First-principles data

DFT-r2SCAN run on Ca3CuLu (Cmcm) finished: theoretical density = 3.53 g/cc, formation energy with respect to competing phases = 44 meV per atom, cohesive energy of the solid = 2.96 eV/atom, Fermi-level density of states = 1.11 per eV per atom
DFT-PBE run on Rh2SbSc (Fm-3m) finished: theoretical density = 9.16 g/cc, formation energy with respect to competing phases = -21 meV per atom, cohesive energy of the solid = 5.33 eV/atom, Fermi-level density of states = 1.02 per eV per atom
DFT-r2SCAN run on OsSSb (P2_1/c) finished: theoretical density = 10.21 g/cc, formation energy with respect to competing phases = -56 meV per atom, cohesive energy of the solid = 4.87 eV/atom; vs experiment: density = 10.35 g/cm³ (arsenopyrite type, 298 K, X-ray density)
DFT (LDA) run on MgO2Yb (R-3m) finished: theoretical density = 8.61 g/cc, Fermi-level density of states = 0.23 per eV per atom
DFT-PBE run on vacancy-ordered double perovskite Cs2I6Zr finished: theoretical density = 4.28 g/cc, formation energy with respect to competing phases = -59 meV per atom, cohesive energy of the solid = 3.00 eV/atom
DFT-r2SCAN run on C6Re3W8 (P-3m1) finished: theoretical density = 17.21 g/cc, formation energy with respect to competing phases = 119 meV per atom, cohesive energy of the solid = 7.78 eV/atom, Fermi-level density of states = 0.35 per eV per atom
r2SCAN+rVV10 run on 1T-CrTe2 (P-3m1) finished: theoretical density = 6.54 g/cc, formation energy with respect to competing phases = 18 meV per atom, cohesive energy of the solid = 3.28 eV/atom, Fermi-level density of states = 0.43 per eV per atom
DFT-r2SCAN run on MgNi2 (P6_3/mmc) finished: theoretical density = 6.11 g/cc, formation energy with respect to competing phases = -63 meV per atom, cohesive energy of the solid = 3.84 eV/atom, Fermi-level density of states = 1.05 per eV per atom
DFT-PBE run on Y3ScO6 (R-3), no spin finished: theoretical density = 4.73 g/cc, cohesive energy of the solid = 7.12 eV/atom
DFT-PBE run on B4Ir4Pr (P4_2/n) finished: theoretical density = 13.35 g/cc, formation energy with respect to competing phases = -58 meV per atom, Fermi-level density of states = 0.29 per eV per atom
DFT-PBE run on Cs2F4ORe (P4/mmm) finished: theoretical density = 4.98 g/cc, formation energy with respect to competing phases = 58 meV per atom, cohesive energy of the solid = 4.44 eV/atom
DFT-r2SCAN run on AgLuSn (P-62m) finished: theoretical density = 9.87 g/cc, formation energy with respect to competing phases = 15 meV per atom, cohesive energy of the solid = 4.02 eV/atom, Fermi-level density of states = 0.13 per eV per atom
r2SCAN+U run on Cl4MnTi (Imma) finished: theoretical density = 2.80 g/cc, formation energy with respect to competing phases = 7 meV per atom
DFT-r2SCAN run on Be3Co (Fm-3m) finished: theoretical density = 4.35 g/cc, formation energy with respect to competing phases = 86 meV per atom, cohesive energy of the solid = 4.17 eV/atom, Fermi-level density of states = 0.41 per eV per atom
r2SCAN+rVV10 run on K2AgBr3F (Amm2) finished: theoretical density = 3.80 g/cc, formation energy with respect to competing phases = 63 meV per atom, cohesive energy of the solid = 2.99 eV/atom
DFT-r2SCAN run on CdAl2GeN4 (Cmc21) finished: theoretical density = 5.23 g/cc, formation energy with respect to competing phases = 79 meV per atom, cohesive energy of the solid = 4.70 eV/atom